r²SCAN+U+rVV10 gives CdI2-type VI2 a magnetization M of 0.00 μB per atom.

r²SCAN+U predicts that Sr3CoScO6 (R-3c) has a specific isochoric heat capacity c_v at T = 298 K of 0.475 J/g·K.

HSE06+SOC gives electrons in AgIn2PSe2 (I-4m2) a (S²σ/τ)_max at room temperature of 1.2 ×10¹⁰ W/(m K² s), a (S²σ/τ)_max at T = 600 K of 3.2 ×10¹⁰ W/(m K² s) and a (S²σ/τ)_max at T = 900 K of 5.8 ×10¹⁰ W/(m K² s).

HSE06+SOC predicts that electrons in Li2ZnCl4 (Fd-3m) has a 300 K Seebeck coefficient when doped to 1e+18 carriers per cubic centimeter of -381 μV/K, a 300 K Seebeck coefficient when doped to 1e+19 carriers per cubic centimeter of -193 μV/K and a 300 K Seebeck coefficient when doped to 1e+20 carriers per cubic centimeter of -69 μV/K.

r²SCAN and r²SCAN+rVV10 predicts that SrCuScTeSe2 (No. 63) has an electronic dielectric constant of 8.20, a vibrational part of the static dielectric constant of 11.0, a refractive index of 2.86, a n_max − n_min of 0.486, a sub-gap reflectivity R of 0.233 and a clamped-ion polarisability of 24.9 Å³ per formula unit.

r2SCAN meta-GGA predicts that Heusler Cu2ZrAl (Fm-3m) has an rms atomic displacement of copper per Cartesian direction at 0 K of 0.049 Å, an rms atomic displacement of zirconium per Cartesian direction at 0 K of 0.037 Å and an rms atomic displacement of aluminum per Cartesian direction at 0 K of 0.051 Å.

r2SCAN meta-GGA gives Ag2BeGeSe4 (I-4) (remark: signs depend on the cell's orientation) an ionic contribution to the Pockels coefficient r41 of -1.37 pm/V, an ionic contribution to the Pockels coefficient r63 of -0.62 pm/V, an ionic contribution to the Pockels coefficient r13 of 0.04 pm/V and an ionic contribution to the Pockels coefficient r51 of 0.58 pm/V.

r²SCAN+U predicts that alpha-SrCr2O4 has an rms atomic displacement of strontium per Cartesian direction at 298 K of 0.078 Å, an rms atomic displacement of chromium per Cartesian direction at 298 K of 0.058 Å and an rms atomic displacement of oxygen per Cartesian direction at 298 K of 0.070 Å.

r2SCAN meta-GGA gives CuCrS2 (R3m) (at 300 K) an upper cut-off frequency enclosing 50% of the integrated spectral thermal conductivity κ(ω) of 47 cm^-1 and an upper cut-off frequency enclosing 90% of the integrated spectral thermal conductivity κ(ω) of 183 cm^-1.

HSE06+SOC gives holes in Mg3[BPO4(OH)3]2·6H2O (No. 2) (remark: The holes are so heavy that they may hop rather than move in bands, which the calculation assumes) a 900 K Seebeck coefficient when doped to 1e+18 carriers per cubic centimeter of 834 μV/K, a 900 K Seebeck coefficient when doped to 1e+19 carriers per cubic centimeter of 636 μV/K, a 900 K Seebeck coefficient when doped to 1e+20 carriers per cubic centimeter of 437 μV/K and a 900 K Seebeck coefficient when doped to 1e+21 carriers per cubic centimeter of 239 μV/K.

r2SCAN meta-GGA gives CdZn2Te3 (No. 9) a refractive index n for polarisation along θ = 29° from z, φ = 180° from x of 2.777, a refractive index for polarisation parallel to the b-axis of 2.790 and a refractive index n for polarisation along θ = 61° from z, φ = 0° from x of 2.790.

r2SCAN meta-GGA gives GdAl3(BO3)4 (No. 155) (evaluated at temperature T = 600 K) a phonon frequency below which 50% of the heat is carried for a grain size of 100 nm of 138 cm^-1 and a phonon frequency below which 90% of the heat is carried for a grain size of 100 nm of 354 cm^-1.

r²SCAN+SOC gives HfGeTe4 (No. 36) (remark: The undoped crystal's own electrons and holes change the coefficient by 10 μV/K or more up to 10¹⁸ per cm³ at 600 K and up to 10¹⁹ at 900 K, and the second set's often at heavier doping and lower temperature too. Those values hang on the gap, and on giving electrons and holes the same relaxation time. r2SCAN usually makes a gap too narrow. HSE06 gives these bands a gap of 0.64 eV) an intrinsic electrical conductivity divided by the relaxation time at room temperature of 0.00058 ×10¹⁸ per Ω m s, an intrinsic electrical conductivity divided by the relaxation time at 600 K of 0.080 ×10¹⁸ per Ω m s and an intrinsic electrical conductivity divided by the relaxation time at 900 K of 0.54 ×10¹⁸ per Ω m s.

r²SCAN+rVV10 gives KF·2H2O (No. 26) a specific isochoric heat capacity c_v at T = 298 K of 1.22 J/g·K.

r²SCAN+rVV10 predicts that CsLa2CuSe4 (No. 63) has a heat of formation of -1.83 eV atom⁻¹.

HSE06 hybrid DFT predicts that Sc2(SeO3)3 (No. 176) has an electronic dielectric constant of 3.04, a refractive index of 1.74, a n_max − n_min of 0.074, a sub-gap reflectivity R of 0.074 and a clamped-ion polarisability of 21.5 Å³ per formula unit.

r2SCAN meta-GGA predicts that γ-BaAlF5 (No. 4) has an elastic constant C11 of 122 GPa, an elastic constant C12 of 48.6 GPa, an elastic constant C13 of 49.9 GPa, an elastic constant C22 of 63.7 GPa, an elastic constant C23 of 41.2 GPa and an elastic constant C33 of 112 GPa.

r2SCAN meta-GGA predicts that Al2(SeO3)3 (No. 176) has an rms atomic displacement of aluminum per Cartesian direction at 298 K of 0.088 Å, an rms atomic displacement of selenium per Cartesian direction at 298 K of 0.082 Å and an rms atomic displacement of oxygen per Cartesian direction at 298 K of 0.103 Å.

r²SCAN+SOC gives Ag3P11 (No. 8) (remark: The undoped crystal's own electrons and holes change the coefficient by 10 μV/K or more up to 10¹⁸ per cm³ at 900 K, and the second set's often at heavier doping and lower temperature too. Those values hang on the gap, and on giving electrons and holes the same relaxation time. r2SCAN usually makes a gap too narrow. HSE06 gives these bands a gap of 1.44 eV) an intrinsic Seebeck coefficient at 600 K of 185 μV/K and an intrinsic Seebeck coefficient at 900 K of 127 μV/K.

HSE06+SOC gives holes in double perovskite Cs2KBiF6 a (S²σ/τ)_max at room temperature of 14 ×10¹⁰ W/(m K² s), a (S²σ/τ)_max at T = 600 K of 13 ×10¹⁰ W/(m K² s) and a (S²σ/τ)_max at T = 900 K of 11 ×10¹⁰ W/(m K² s).

r²SCAN+U gives Hg2Mn3O8 (No. 12) (evaluated at temperature T = 600 K) a κ_L ∥ a (within one 100 nm grain) of 1.8 W/m·K, a lattice thermal conductivity along the b axis within a single 100 nm grain of 2.4 W/m·K and a phonon thermal conductivity in the c direction inside one 100 nm grain of 3.3 W/m·K.

r2SCAN meta-GGA gives CoNi8 (No. 139) (remark: without LO-TO splitting) a highest phonon wavenumber at q = 0 (without LO–TO splitting) of 281 cm^-1.

HSE06+SOC gives conduction-band electrons in CuScTiS4 (No. 74) a (S²σ/τ)_max at room temperature of 4.8 ×10¹⁰ W/(m K² s), a (S²σ/τ)_max at T = 600 K of 17 ×10¹⁰ W/(m K² s) and a (S²σ/τ)_max at T = 900 K of 32 ×10¹⁰ W/(m K² s).

HSE06 hybrid DFT predicts that Bi2TiO5 (No. 62) has an electronic dielectric constant of 4.97, a refractive index of 2.23, a n_max − n_min of 0.139, a sub-gap reflectivity R of 0.145 and a clamped-ion polarisability of 16.6 Å³ per formula unit.